DFT results

Crystal	System	Method	Remark	Result
AsGa	substitutional copper on the gallium site, total magnetic moment 1 μB for q = -1 and 0 μB for q = -2	DD-r2SCAN	from an extrapolated curve; such barriers missed their lab check, and real ones can be far lower	Eb,p (classical, CC diagram, q = -2 before capture) 0.86 eV
α-cristobalite SiO2(101) surface with 4.9 single silanol groups per nm²	band of the torsion of OH bonded to Si (one mode per cell) at the reacting site after the step O-H* + Hf(OEt)4 → O-Hf(OEt)3* + EtOH, cell area 1.6 nm²	rev-vdW-DF2	not checked against measurements; the product may have lower forms	IR intensity per cell with the field normal to the surface 26 km/mol